1. hexagonal LaRhIn (space group P-62m, hexagonal): DFT-r2SCAN total magnetic moment per atom 0.00 μ_B/atom
2. inverse perovskite Ti3InN: DFT-r2SCAN total magnetic moment per atom 0.00 μ_B/atom